Calculated properties

Compound & Symmetry & System & Theory & Work function [eV] \\
\hline
FeCo3B2 & Fmm2 & (110) surface, 7.3 Å film & DFT (r2SCAN) & 4.48 \\
Au2 Ni3 Sn2 & #12 & (001) face, 15.1-Å-thick slab & AM05 & 4.16 \\